Computed values

cristobalite-type BPO4 (space group I-4) by r2SCAN -> ΔHf -2.48 eV atom⁻¹